{"formula": "LiSrSb", "sg": "Pnma, #62", "xc": "G₀W₀@r2SCAN (with r2SCAN's spin-orbit coupling added)", "calculated smallest direct gap from G0W0 with spin-orbit coupling [eV]": 1.51, "calculated difference between the direct and fundamental band gaps (G0W0+SOC) [eV]": 0.00}
{"formula": "Bi4MgTe7", "sg": "P-3m1", "xc": "G₀W₀@r2SCAN (with r2SCAN's spin-orbit coupling added)", "calculated smallest direct gap from G0W0 with spin-orbit coupling [eV]": 0.32, "calculated difference between the direct and fundamental band gaps (G0W0+SOC) [eV]": 0.00}
{"formula": "K₂Ti₄O₉ (potassium tetratitanate)", "sg": "C2/m, #12", "xc": "G₀W₀@r2SCAN", "calculated smallest direct gap from G0W0 with spin-orbit coupling [eV]": 5.38, "calculated difference between the direct and fundamental band gaps (G0W0+SOC) [eV]": 0.05}
{"formula": "Y₃In₅O₁₂", "sg": "Ia3̄d, #230", "xc": "G₀W₀@r2SCAN (with r2SCAN's spin-orbit coupling added)", "calculated smallest direct gap from G0W0 with spin-orbit coupling [eV]": 3.90, "calculated difference between the direct and fundamental band gaps (G0W0+SOC) [eV]": 0.00}
{"formula": "Ca₅Sn₂As₆", "sg": "Pbam, #55", "xc": "G₀W₀@r2SCAN (with r2SCAN's spin-orbit coupling added)", "calculated smallest direct gap from G0W0 with spin-orbit coupling [eV]": 1.04, "calculated difference between the direct and fundamental band gaps (G0W0+SOC) [eV]": 0.04}
{"formula": "BaMg₂Se₃", "sg": "Cmcm, #63", "xc": "G₀W₀@r2SCAN (with r2SCAN's spin-orbit coupling added)", "calculated smallest direct gap from G0W0 with spin-orbit coupling [eV]": 3.77, "calculated difference between the direct and fundamental band gaps (G0W0+SOC) [eV]": 0.25}
{"formula": "Ca₃AlSb₃", "sg": "Pnma, #62", "xc": "G₀W₀@r2SCAN (with r2SCAN's spin-orbit coupling added)", "calculated smallest direct gap from G0W0 with spin-orbit coupling [eV]": 0.93, "calculated difference between the direct and fundamental band gaps (G0W0+SOC) [eV]": 0.00}
{"formula": "In6WO12", "sg": "R-3", "xc": "G₀W₀@r2SCAN (with r2SCAN's spin-orbit coupling added)", "calculated smallest direct gap from G0W0 with spin-orbit coupling [eV]": 3.92, "calculated difference between the direct and fundamental band gaps (G0W0+SOC) [eV]": 0.16}
{"formula": "scheelite-type AgTcO4", "sg": "I41/a", "xc": "G₀W₀@r2SCAN (with r2SCAN's spin-orbit coupling added)", "calculated smallest direct gap from G0W0 with spin-orbit coupling [eV]": 3.13, "calculated difference between the direct and fundamental band gaps (G0W0+SOC) [eV]": 0.15}
{"formula": "TaNbO₄", "sg": "P2₁, #4", "xc": "G₀W₀@r2SCAN (with r2SCAN's spin-orbit coupling added)", "calculated smallest direct gap from G0W0 with spin-orbit coupling [eV]": 1.26, "calculated difference between the direct and fundamental band gaps (G0W0+SOC) [eV]": 0.34}
{"formula": "fergusonite lutetium niobate", "sg": "C2/c, #15", "xc": "G₀W₀@r2SCAN (with r2SCAN's spin-orbit coupling added)", "calculated smallest direct gap from G0W0 with spin-orbit coupling [eV]": 5.78, "calculated difference between the direct and fundamental band gaps (G0W0+SOC) [eV]": 0.09}
{"formula": "Ca₂BiH", "sg": "P4/nmm, #129", "xc": "G₀W₀@r2SCAN (with r2SCAN's spin-orbit coupling added)", "calculated smallest direct gap from G0W0 with spin-orbit coupling [eV]": 1.96, "calculated difference between the direct and fundamental band gaps (G0W0+SOC) [eV]": 0.97}